Calculated properties

| compound | functional | remark | work of separation [J/m2] | Wad (capped at 2γ_metal) [J/m2] | contact angle [°] |
|---|---|---|---|---|---|
| TiAl(101) on IrO2(100) (rutile structure) | r²SCAN+rVV10 | this method failed its lab check | 5.59 | 4.09 | 0 |